Calculated properties

Crystal	Space group	Method	E_f [eV atom⁻¹]
GeSiO4	P222_1	r2SCAN+rVV10	-2.39